{"formula": "orthorhombic zirconium vanadium tungsten silicide (ZrVWSi₆)", "sg": "Fmm2, orthorhombic", "xc": "PET-MAD-S 1.6 (machine-learned potential)", "bulk modulus [GPa]": 152}
{"formula": "In5NP3As", "sg": "Imm2", "xc": "SevenNet-l3i5 (machine-learned potential)", "bulk modulus [GPa]": 65}
{"formula": "rhombohedral scandium zinc indium oxide (ScZn₃InO₆)", "sg": "R3m, rhombohedral", "xc": "MACE-MPA-0 (machine-learned potential)", "bulk modulus [GPa]": 129}
{"formula": "Ir2TiAl4", "sg": "R-3m", "xc": "PBEsol", "bulk modulus [GPa]": 172}
{"formula": "In2Al3GaP4Sb2", "sg": "Cm", "xc": "PET-OMat-S (machine-learned potential)", "bulk modulus [GPa]": 57}
{"formula": "Ag2SiSe3", "sg": "Imm2", "xc": "PBEsol", "bulk modulus [GPa]": 55}
{"formula": "tetragonal barium mercury phosphide (Ba₂HgP₂)", "sg": "I4/mmm, tetragonal", "xc": "SOGGA", "bulk modulus [GPa]": 29}
{"formula": "trigonal sodium rhodium selenide (NaRhSe₂)", "sg": "P-3m1, trigonal", "xc": "PET-OMat-S (machine-learned potential)", "bulk modulus [GPa]": 56}
{"formula": "monoclinic Br1 Ca3 Cl1 S2", "sg": "Cm, monoclinic", "xc": "PET-OMat-S (machine-learned potential)", "bulk modulus [GPa]": 29}
{"formula": "Sc2AsPSe8", "sg": "C2", "xc": "SevenNet-0+D3(BJ) (machine-learned potential)", "bulk modulus [GPa]": 29}
{"formula": "Mg4RhAg", "sg": "P4/mmm", "xc": "PBEsol", "bulk modulus [GPa]": 66}
{"formula": "rhombohedral BaCuGa₂ intermetallic", "sg": "R-3m, rhombohedral", "xc": "PBEsol", "bulk modulus [GPa]": 52}